Simulation summary

Au2AgGa (I4/mmm) was studied in HSE03+SOC, where its calculated E<sub>g</sub> equals 0.0 eV. Within HSE06, AlGa<sub>2</sub>InSb<sub>4</sub> (I-4, no. 82) (+2% uniaxial strain parallel to [110]) is found to have a calculated E<sub>g</sub> of 0.8 eV.